Computed values

We ran DFT-r2SCAN on tetragonal Ga2Ru3W (space group P4/mmm) and found that its partial DOS of W 5d states at EF per eV and W atom is 1.37, its partial DOS of Ru 4d states at EF per eV and Ru atom is 0.60, its partial DOS of Ga 4s states at EF per eV and Ga atom is 0.014 and its partial DOS of Ga 4p states at EF per eV and Ga atom is 0.086. We ran r2SCAN+rVV10 on cubic Y4Te3 (space group I-43d) and found that its partial DOS of Y 4d states at EF per eV and Y atom is 0.38, its partial DOS of Te 5s states at EF per eV and Te atom is 0.005 and its partial DOS of Te 5p states at EF per eV and Te atom is 0.026.